Simulation summary

r²SCAN+rVV10 gives HCl on mono-Cl-terminated Ge(100)-(2×1), both dimer atoms carrying one Cl each (molecular adsorbate, areal density 0.78 nm⁻²) a nearest nonbonded approach of adsorbate H to surface Cl of 2.80 Å and a largest Cl-H bond length change upon adsorption of 0.004 Å.